At the PBEsol level, Ru₃CuAl₂(101̄0) surface (P3̄m1) (3.6 Å film) shows an E_vac − EF of 4.52 eV.
According to HSEsol, the (10-10) surface of Nb2Co3Al (P63/mmc) (4.2 Å film) has an E_vac − EF of 3.88 eV.
According to optPBE-vdW, Co₂Ag₂Cu₃(100) surface (C2/m) (8.5 Å film) has an E_vac − EF of 4.49 eV.
At the HSE06 level, Cu₂In₂Sb(110) surface (C2/m) (10.5 Å film) shows an E_vac − EF of 4.48 eV.
According to GAM, Nb₃As₂P(010) surface (Imm2) (15.2 Å film) has an E_vac − EF of 4.49 eV.
According to LDA+SOC, CoPdNi(100) surface (C2/m) (5.3 Å film) has an E_vac − EF of 5.12 eV.
According to PBEsol, Ti₃Nb(010) surface (Amm2) (4.7 Å film) has an E_vac − EF of 3.50 eV.
According to r2SCAN+rVV10, CoPt₂Ni(100) surface (I4/mmm) (5.7 Å film) has an E_vac − EF of 5.18 eV.
At the PBEsol level, Sc₂Fe₂CSn₂(010) surface (C2/m) (8.4 Å film) shows an E_vac − EF of 3.84 eV.
According to r2SCAN+rVV10, SrIr₂In₂(100) surface (P4/nmm) (9.0 Å film) has an E_vac − EF of 3.99 eV.
At the PBEsol level, Au₇Ag₆(101̄1) surface (R3̄m) (13.9 Å film) (remark: doubtful: this method may have relaxed the cell to another structure than the given one) shows an E_vac − EF of 4.75 eV.
According to HSE12s, the (001) surface of CaMgAuAl (C2/m) (7.6 Å film) has an E_vac − EF of 3.24 eV.